Zr6Al2PN in C2/m by DFT (r2SCAN) -> density 5.636 g/cm³, mean distance to the nearest neighbour 2.461 Å, lattice constant a 11.67 Å, lattice constant b 3.507 Å, lattice constant c 9.306 Å, β of the conventional cell 91.10 °